DFT results

Crystal & Symmetry & Theory & Remark & Result \\
\hline
LiIn2Sn & Fm-3m & BLYP & doubtful & mean Fermi velocity 6.043 10⁵ m/s \\
orthorhombic AuZn$_{2}$Ga$_{2}$ & Ccc2 & DFT (PBE) & - & longest distance from Zn to its first shell of neighbours 3.067 Å \\